BaSb2Te4 [Fdd2]; r²SCAN+rVV10; hole effective mass along [001]: 0.80 m_0; hole effective mass along b: 1.3 m_0; hole effective mass along [100]: 1.7 m_0
K2IF7 [C2/c]; DFT (r2SCAN); valence-band hole effective mass at an angle of 3° to the reciprocal axis a*: 6.3 m_0; hole effective mass along b: 18 m_0; effective mass of holes at 3° to the c-axis: 42 m_0